Calculated properties

Compound & Space group & Case & Functional & Remark & Result \\
\hline
wurtzite-type Zn$_{0.67}$Mg$_{0.33}$O containing 2.08 at.% substitutional sulfur on an anion basis & - & stress-free, one quasi-random Zn32Mg16O47S cell & HSE06 & this method missed its lab check & calculated band gap (counting any defect levels) 3.12 eV \\
cubic InP & F$\bar{4}$3m & in shear on (111) along [-1-12], other stresses relaxed & r2SCAN & not checked against measurements; in r2SCAN an instability sets in before the peak & engineering shear strain at the peak stress 35 % \\
gas-phase reaction Hf(CH3O)3Cp + cyclo[NHSiH2NHSiH2] → Hf(cyclo[NSiH2NHSiH2])(CH3O)2Cp + CH3OH & - & second reactant: a molecular model of a silazane ring of two Si; surface modeled: silicon nitride & r2SCAN-D4//ωB97X-D3(BJ) & not checked against measurements; a structure keeps a stray imaginary mode & reaction enthalpy at 298 K 37.7 kJ/mol \\
amorphous form of GaF$_{3}$ & - & reaction Ga(acac)3* → Ga vacancy + Ga(acac)3(g) at a top Ga atom (originally bonded to 5 F), 1.39 nm² cell & RPBE//r2SCAN+rVV10 & not checked against measurements; a state may be metastable; crowded by its periodic images; one site of one small amorphous model & desorption energy of the etch product -0.61 eV \\
H/Si(100)-(2×1) at one H per dimer atom & - & reaction SnCl4 → SnCl3* + Cl*, 1.18 nm² cell & r2SCAN+rVV10 & not checked against measurements & reaction energy (from the separated reactants to the adsorbed products) -0.88 eV \\
amorphous In-Ga oxide (In:Ga = 1:2) & - & O atom (bonded to 1 In and 3 Ga at 1.89 to 2.55 Å), defect-free, quenched sample 1 & r2SCAN & such values missed their lab check; a learned potential made the glass & quadrupole coupling C_Q of ¹⁷O 1.77 MHz; field-gradient asymmetry η 0.79 \\
amorphous-phase In$_{2}$O$_{3}$ & - & O atom (bonded to 4 In; 3.01 Å from the defect) at an O vacancy holding two H (charge +2; as one H on metal and a hydroxyl; the missing O was bonded to 4 In; nearest metals In at 2.0 Å, In at 2.1 Å, In at 2.7 Å, In at 2.8 Å and In at 3.8 Å) & HSE06 on r2SCAN geometries & such values missed their lab check; a learned potential made the glass & quadrupole coupling C_Q of ¹⁷O 2.09 MHz \\
In-Ga-Zn oxide (amorphous, 2:1:3 metal atomic ratio) & - & O atom (neighbours Ga at 1.84 Å (which has 4 O), Zn at 1.95 Å (4 O), In at 2.19 Å (6 O); 3.5 Å from the defect) at an O vacancy holding one H (charge -1; as H on metal; the missing O was bonded to 1 In, 1 Ga and 2 Zn; nearest metals In at 1.9 Å, Ga at 1.9 Å, Zn at 2.4 Å, Zn at 2.4 Å and Zn at 3.4 Å) & HSE06 ΔSCF on r2SCAN geometries & not checked against measurements; a learned potential made the glass; it may ionize in a larger cell; metals trap two of the electrons, and in HSE06 such forms are almost never as stable as charge +1; without the cell's charged background, about 0.2 eV higher per unit of positive charge & core-level O 1s binding-energy shift (relative to its element's mean in the defect-free film) -0.10 eV \\